First-principles data

Task: estimate the r2SCAN+rVV10 result for Tl2Cr2TeSe6 (space group C2/m).
Answer: site moments (Cr) 2.94 μB and site moments (Te) 0.07 μB